Simulation summary

alpha-quartz SiO₂, (Zr_Si + S_O) complex, net spin 0 μB at charge +2 and 1 μB at charge +1, in a metastable form at charge +1 by DFT (r2SCAN) (remark: it has rearranged away from the named sites; such values missed their lab check) → Franck–Condon relaxation energy in charge state +1 after a vertical transition from charge state +2 3.50 eV
3C-SiC, Zn_Si, net spin 1 μB at charge -1 and 0 μB at charge -2 by DFT (r2SCAN) (remark: from an extrapolated curve; such values missed their lab check) → Franck–Condon relaxation energy in charge state -1 after a vertical transition from charge state -2 0.29 eV, mean number of phonons emitted (Huang–Rhys factor) on relaxing in charge state -1 from the charge -2 geometry 5.1
monoclinic ZrO2 (P21/c), Be on Zr's site, net spin 1 μB at charge -1 and 0 μB at charge -2 by DD-r2SCAN (remark: it has rearranged away from the named sites; one charge is never the lowest (negative U); from an extrapolated curve; such values missed their lab check) → Franck–Condon relaxation energy in charge state -1 after a vertical transition from charge state -2 1.23 eV, mean number of phonons emitted (Huang–Rhys factor) on relaxing in charge state -1 from the charge -2 geometry 29
alpha-Al₂O₃ (R3̄c), (Hᵢ + Hf_Al) complex, net spin 1 μB at charge -1 and 0 μB at charge -2, in a metastable form at charge -1 by hybrid DFT (HSE06) (remark: such values missed their lab check) → Franck–Condon relaxation energy in charge state -1 after a vertical transition from charge state -2 1.71 eV, mean number of phonons emitted (Huang–Rhys factor) on relaxing in charge state -1 from the charge -2 geometry 48, effective phonon energy at charge -1, -1/-2 configuration coordinate 30 meV, Franck–Condon relaxation energy in charge state -2 after a vertical transition from charge state -1 1.86 eV, mean number of phonons emitted (Huang–Rhys factor) on relaxing in charge state -2 from the charge -1 geometry 37, effective phonon energy at charge -2, -1/-2 configuration coordinate 44 meV
HfZrO4 (Pc), interstitial O, net spin 0 μB at charge +2 and 1 μB at charge +1, in a metastable form at charge +2 by DD-r2SCAN (remark: one charge is never the lowest (negative U); from an extrapolated curve; such values missed their lab check) → Franck–Condon relaxation energy in charge state +2 after a vertical transition from charge state +1 1.57 eV
MgO (Fm-3m), C on O's site, net spin 2 μB at charge +2 and 3 μB at charge +1 by DD-r2SCAN (remark: one charge is never the lowest (negative U); such values missed their lab check) → Franck–Condon relaxation energy in charge state +1 after a vertical transition from charge state +2 5.22 eV
diamond cubic Si (Fd3̄m), (Fᵢ + Zn_Si) complex, net spin 1 μB at charge 0 and 0 μB at charge -1 by DFT (r2SCAN) (remark: from an extrapolated curve; such values missed their lab check) → Franck–Condon relaxation energy in charge state 0 after a vertical transition from charge state -1 0.11 eV, mean number of phonons emitted (Huang–Rhys factor) on relaxing in charge state 0 from the charge -1 geometry 5.0